When an extra Tl atom in organosilicate glass (SiCOH) with CH2 as a quarter of its bridges (charge 0, mean over cells' lowest sites) is calculated with r2SCAN meta-GGA (remark: this method missed its lab check; the glass is a bond-switching model), the distance between Tl and the closest atom is 3.02 angstrom.